Simulation summary

With PET-OMAD-S (machine-learned potential), we obtain for a neutral ruthenium-on-zirconium antisite (14-fold site) in Zr6RuTe2 (P31m) (27-site supercell, all Δμ = 0 relative to the elemental phases) an E_form of 1.52 eV.
Calculations on a neutral vacant aluminum site (site 5 of 6) in Al2O3 (aluminum(III) oxide) (Pm) (Al-rich case, periodic cell with 30 atoms) with r²SCAN yield an E_form of 12.11 eV.
With optB88-vdW, we obtain for the neutral silver self-interstitial in CaLa2Ag6 (P6/mmm) (27-site supercell, all Δμ = 0 relative to the elemental phases) (remark: doubtful: it includes the strain energy of another functional's geometry) an E_form of 0.30 eV.
Calculations on a neutral vacant oxygen site in Ag2PO4 (I4/mmm) (28-site supercell, all Δμ = 0 relative to the elemental phases) with r²SCAN yield an E_form of 2.18 eV.
Calculations on a neutral cobalt-on-rhodium antisite in TaRhCoZn (I-4m2) (32-site supercell, all Δμ = 0 relative to the elemental phases) with PBEsol yield an E_form of 0.65 eV.
Calculations on a neutral vacant zirconium site (12-fold site) in Zr6FeZn (C2/m) (32-site supercell, all Δμ = 0 relative to the elemental phases) with r²SCAN yield an E_form of 2.72 eV.
With r²SCAN+D3(BJ), we obtain for a neutral copper interstitial defect in Y2ScN3 (Cmc21) (36-site supercell, all Δμ = 0 relative to the elemental phases) an E_form of 3.04 eV.
With optB88-vdW, we obtain for a neutral vacant selenium site (site 4 of 6) in PdZrMoSe6 (Cm) (27-site supercell, all Δμ = 0 relative to the elemental phases) (remark: doubtful: it includes the strain energy of another functional's geometry) an E_form of 1.25 eV.
With r²SCAN+SOC, we obtain for a neutral vacant zinc site in SrCa2ZnN (P4/mmm) (30-site supercell, all Δμ = 0 relative to the elemental phases) an E_form of 0.45 eV.
Calculations on a neutral Cu interstitial in CsIrS2 (P63/mmc) (32-atom cell, from the pure elements) with HSE06 (remark: doubtful: it includes the strain energy of another functional's geometry) yield an E_form of 3.23 eV.
With PBEsol, we obtain for a neutral silver-on-tin antisite in BaAgSn (P4/nmm) (24-site supercell, all Δμ = 0 relative to the elemental phases) an E_form of 0.96 eV.
Calculations on a neutral Sc interstitial in Sc5Ni2Bi (I4/mcm) (32-atom cell, from the pure elements) with r²SCAN yield an E_form of 2.22 eV.
Calculations on a neutral vacant platinum site in Y2PtSi3 (Fmmm) (24-site supercell, all Δμ = 0 relative to the elemental phases) with OFR2 (remark: doubtful: it includes the strain energy of another functional's geometry) yield an E_form of 3.09 eV.
Calculations on a neutral Cs vacancy in CsAgAu2Se2 (C2/m) (36-atom cell, from the pure elements) with MS-PBEl (remark: doubtful: it includes the strain energy of another functional's geometry) yield an E_form of 2.99 eV.
With r²SCAN, we obtain for a neutral Ir vacancy in IrCu2Al4 (Cmmm) (28-atom cell, from the pure elements) (remark: doubtful) an E_form of 3.48 eV.
With PBEsol, we obtain for a neutral hydrogen interstitial defect in Sc3SiS2 (Immm) (30-site supercell, all Δμ = 0 relative to the elemental phases) an E_form of 0.27 eV.